First-principles data

Li2Ga2TeSe3(20-1) surface [C2] was studied in r²SCAN, where its surface energy equals 0.43 J/m2.

Mo2As3P [Cm] was studied in r²SCAN, where its net magnetic moment equals 0.00 μB/atom.

BaMn4O8 [I4/m] was studied in r²SCAN, where its shear modulus equals 62 GPa and its Young's modulus equals 167 GPa.

B2 OsAl was studied in derived from VASP (r2SCAN), and from the RPA on the lowest face (on RPBE's orbitals, with r2SCAN's relaxation), where its ratio of shear modulus times atomic spacing to surface energy by the RPA equals 11.29.

A neutral O vacancy (V_O) in GdPd2O4 [I41/a] (O-rich) was studied in r²SCAN, where its formation energy equals 2.46 eV.

NiCuBi2(01-11) surface [P-3m1] (no spin) was studied in r²SCAN, where its surface energy equals 0.71 J/m2.

PaCoAs [P3m1] was studied in r²SCAN, where its formation energy equals -0.82 eV/atom.

Within r²SCAN, Y6Ag5Tl [Cmmm] is found to have an adsorption energy of H2O by r2SCAN of -1.07 eV, an adsorption energy of NH3 by r2SCAN of -1.09 eV and an adsorption energy of H2O less that of NH3 by r2SCAN of 0.021 eV.

Within r2SCAN+rVV10, Tl9HoTe6(100) surface [I4/m] (remark: perhaps lowered by a distortion) is found to have a surface energy of 0.35 J/m2.

A Sn-on-Sc substitution (Sn_Sc) in monoclinic wolframite scandium niobate was studied in the study of a defect (r2SCAN, against HSE06's band edges), where its defect's formation energy in mid-gap, under the growth that favours it equals -0.80 eV.

NaTiO(AsO4) [P21/c] was studied in r2SCAN+rVV10, where its bulk modulus equals 91 GPa.

Within r2SCAN+rVV10, Ag3ScCl6 [R-3] is found to have a volume of 22.9 Å³/atom.

The (111) surface of Pr5Si4 [P41212] was studied in r²SCAN, where its surface energy equals 1.07 J/m2.

Y7V8SbO32 [I-4] was studied in r2SCANh, where its density equals 4.90 g/cm³ and its energy above competing phases equals 49 meV/atom.

Within r²SCAN, Zn2SnSiAs4 [I-4] is found to have a formation energy of -0.26 eV/atom.

Within r²SCAN, Ra3GeO5 [I4/mcm] is found to have an electrons' distance to the next band at their edge of 1.46 eV, a holes' least distance to the next band, among the states near their edge of 0.00 eV, a hole mass in the lightest direction of 0.83 mₑ, a distance from the holes' edge to the other spin's of 0.00 eV and a holes' distance to the next band at their edge of 0.00 eV.

Ba3SrZr4O12 [I4/mmm] was studied in r2SCAN+rVV10, where its volume equals 14.5 Å³/atom.

Within r2SCAN+rVV10, K2MoF5 [Pnma] is found to have a formation energy of -2.89 eV/atom.

Within r²SCAN, ZrMn6Ge6 [P6/mmm] is found to have an energy of the cheapest swap of two unlike atoms of 2.47 eV.

I3Br(10-3) surface [P-1] was studied in r2SCAN+rVV10, where its surface energy equals 0.13 J/m2.

V3CrIr4 [Cmmm] was studied in r²SCAN, where its largest atomic moment equals 2.23 μB, its magnetisation equals 0.02 T and its size of the spin polarisation at Fermi level equals 12 %.

Within HSE06 (on a learned potential's structures, which DFT didn't relax again where its forces were small, with any size correction from that potential's own relaxations, and in HSE06's lattice), MgZrN2 [I41/amd] is found to have a migration barrier for interstitial Cu along the easiest path, by HSE06 of 0.838 eV.

Within r²SCAN, Mn2Al2Sb [C2/m] is found to have a formation energy of -0.02 eV/atom.

Within r²SCAN, the (116) surface of Sr2Rh3P3 [Immm] is found to have a work function of 3.50 eV.